Calculated properties

Within r²SCAN, Rb2SiSe3 in P-1, No. 2 is found to have a cell volume per atom of 33.9 Å³ per atom.
Within LDA, Ca2STe in R-3m is found to have a cell volume per atom of 25.5 Å³ per atom.
Within HSE06, AlScCu2O2Te2 in P4mm, No. 99 is found to have a cell volume per atom of 16.1 Å³ per atom.
Within PBEsol, NaMgSbO4 in I-4, No. 82 (under an applied pressure of 20 GPa) is found to have a cell volume per atom of 11.1 Å³ per atom.
InGa6P5As2 in R3m, No. 160 was studied in PBEsol, where its cell volume per atom equals 21.5 Å³ per atom.
Mg3NSb in Pm-3m, No. 221 (under an applied pressure of 15 GPa) was studied in r²SCAN, where its cell volume per atom equals 14.3 Å³ per atom.
Within PBEsol, CsGaSe2 in C2/c, No. 15 is found to have a cell volume per atom of 33.3 Å³ per atom.
ScZrCu2 in P4mm, No. 99 was studied in MS-B86bl, where its cell volume per atom equals 17.3 Å³ per atom.
Within HSE06, Au2Al in C2/m, No. 12 (remark: doubtful: it relaxed to a cell whose proportions differ from the given one's by over 8%) is found to have a cell volume per atom of 16.9 Å³ per atom.
Hf2MoSi6 in C222, No. 21 was studied in PBEsol, where its cell volume per atom equals 14.8 Å³ per atom.
Within HISS, V8Pd in I4/mmm, No. 139 is found to have a cell volume per atom of 13.0 Å³ per atom.
Within PET-OMAD-S (machine-learned potential), Ca5SSe4 in Immm, No. 71 is found to have a cell volume per atom of 24.6 Å³ per atom.